With rev-vdW-DF2, we obtain for N2O (dinitrogen oxide) (Pnma) (remark: with a line 89% as strong at 144 cm⁻¹) a Raman shift of the most intense peak of 108.2 cm-1.